Simulation summary

trigonal Se (No. 154) was studied in r2SCAN+D3 (remark: of the electrons alone, at long wavelengths), where its n equals 3.20 and its birefringence equals 0.766. In experiments on it, the refractive index is 2.5 (in the basal plane, 300 K) and the size of the birefringence is 1.04 (trigonal).